1. GaN channel with an a-Si₀.₅Zr₀.₅O₁.₄₅N₀.₃₆ dielectric: r2SCAN with hybrid band edges (remark: a learned potential made the glass; this method failed a lab check: barrier for electrons) conduction band offset (insulator relative to the semiconductor) 2.145 eV
2. TmTl(100) (Pm3̄m) on top of 4H SiC(112̄0): r2SCAN+rVV10 with HSE06 band edges (remark: this method failed a lab check: a barrier's change between two metals on one substrate; 4f levels left out) n-type Schottky barrier height 1.91 eV, p-type Schottky barrier height 1.23 eV
3. Ta on InAlP2(110): r2SCAN with HSE06 band edges (remark: this method failed a lab check: a barrier's change between two contacts on one III–V crystal; this method failed a lab check: a barrier's change between two nitrides or other such compounds on Si or Ge) n-type Schottky barrier height 1.09 eV, p-type Schottky barrier height 1.14 eV
4. V₂AlC(0001) (P6₃/mmc) on top of La₂O₃(0001) (P3̄m1): r2SCAN+rVV10 with HSE06 band edges (remark: this method failed a lab check: a barrier's change between two metals on one substrate) n-type Schottky barrier height 0.81 eV, p-type Schottky barrier height 4.46 eV
5. Ta₂C(011̄1) (P3̄m1) on top of AlInAs₂(100) (P4̄m2) [zincblende (110)]: r2SCAN+rVV10 with HSE06 band edges (remark: this method failed a lab check: a barrier's change between two metals on one substrate) n-type Schottky barrier height 0.34 eV, p-type Schottky barrier height 1.06 eV
6. P63/mmc Nd(0001) on R-3m KErTe2(10-14): r2SCAN+rVV10 with HSE06 band edges (remark: this method failed a lab check: a barrier's change between two metals on one substrate; 4f levels left out) n-type Schottky barrier height 0.22 eV, p-type Schottky barrier height 1.43 eV
7. HfH₂(101) (I4/mmm) on top of ZnO(112̄0) (P6₃mc): r2SCAN+rVV10 with HSE06 band edges (remark: this method failed a lab check: a barrier's change between two metals on one substrate) n-type Schottky barrier height -0.02 eV, p-type Schottky barrier height 2.54 eV
8. Mo(110) coating on MgAl₂O₄(001): r2SCAN+rVV10 with HSE06 band edges n-type Schottky barrier height 2.83 eV
9. Ag₃Sn(001) (Pmmn) on top of RbCl(100) (Fm3̄m): r2SCAN+rVV10 with HSE06 band edges (remark: this method failed a lab check: a barrier's change between two metals on one substrate) n-type Schottky barrier height 2.55 eV, p-type Schottky barrier height 3.74 eV
10. Si channel with an a-Si₀.₉Be₀.₁O₁.₉ dielectric: r2SCAN with hybrid band edges (remark: a learned potential made the glass; this method failed its lab check) conduction band offset (insulator relative to the semiconductor) 3.124 eV, valence band offset (barrier for holes) 5.275 eV
11. MoB₂(101̄4) (R3̄m) on top of BaTiO₃(210) (P4mm): r2SCAN+rVV10 with HSE06 band edges (remark: this method failed a lab check: a barrier's change between two metals on one substrate) n-type Schottky barrier height 0.28 eV, p-type Schottky barrier height 3.01 eV
12. Ni₃Si(110) (Pm3̄m) on top of HfO₂(110) (Fm3̄m): r2SCAN+rVV10 with HSE06 band edges (remark: this method failed a lab check: a barrier's change between two metals on one substrate) n-type Schottky barrier height 2.07 eV, p-type Schottky barrier height 3.36 eV
13. 4H-SiC channel with an a-Si₀.₆Hf₀.₄O₂ dielectric: r2SCAN with hybrid band edges (remark: a learned potential made the glass; this method failed a lab check: barrier for electrons) conduction band offset (insulator relative to the semiconductor) 2.054 eV
14. Ni₂In/InP(100) interface: r2SCAN with HSE06 band edges (remark: this method failed its lab check) n-type Schottky barrier height 0.34 eV, p-type Schottky barrier height 0.99 eV
15. TiSi₂/Si(100) interface, with segregated Sr: r2SCAN with HSE06 band edges (remark: this method failed its lab check) n-type Schottky barrier height 0.33 eV, p-type Schottky barrier height 0.79 eV
16. ScGa₃/GaP(100) interface: r2SCAN with HSE06 band edges (remark: this method failed its lab check) n-type Schottky barrier height 0.75 eV, p-type Schottky barrier height 1.49 eV
17. Ba/6H-SiC(0001̄) interface: r2SCAN with HSE06 band edges (remark: this method failed its lab check) n-type Schottky barrier height 2.26 eV, p-type Schottky barrier height 0.65 eV
18. LaTe(100) (Fm3̄m) on top of InGaO₃(101̄2) (P6₃/mmc): r2SCAN+rVV10 with HSE06 band edges (remark: this method failed a lab check: a barrier's change between two metals on one substrate) n-type Schottky barrier height -0.58 eV, p-type Schottky barrier height 3.87 eV
19. Ac(110) (Fm3̄m) on top of ScAlN₂(110) (Pmc2₁) [wurtzite (10-10)]: r2SCAN+rVV10 with HSE06 band edges (remark: this method failed a lab check: a barrier's change between two metals on one substrate) n-type Schottky barrier height 1.32 eV, p-type Schottky barrier height 2.89 eV
20. ScGe₂(010) (Cmcm) on top of SrBi₂Ta₂O₉(100) (Cmc2₁): r2SCAN+rVV10 with HSE06 band edges (remark: this method failed a lab check: a barrier's change between two metals on one substrate) n-type Schottky barrier height 0.87 eV, p-type Schottky barrier height 2.86 eV
21. WC/diamond(100) interface: r2SCAN with HSE06 band edges (remark: this method failed its lab check) n-type Schottky barrier height 3.48 eV, p-type Schottky barrier height 1.82 eV
22. monolayer HfSe2 on Pd(111): r2SCAN+rVV10 with HSE06 band edges (remark: this method failed a lab check: a barrier's change between two contacts, against spectra) n-type Schottky barrier height 0.402 eV, p-type Schottky barrier height 0.734 eV
23. PtPb₄/SiGe(110) interface: r2SCAN with HSE06 band edges (remark: this method failed its lab check) n-type Schottky barrier height 0.78 eV, p-type Schottky barrier height 0.25 eV
24. R-3m PtTe(0001) on P-31m CaSb2O6(10-11): r2SCAN+rVV10 with HSE06 band edges (remark: this method failed a lab check: a barrier's change between two metals on one substrate) n-type Schottky barrier height 1.49 eV, p-type Schottky barrier height 3.31 eV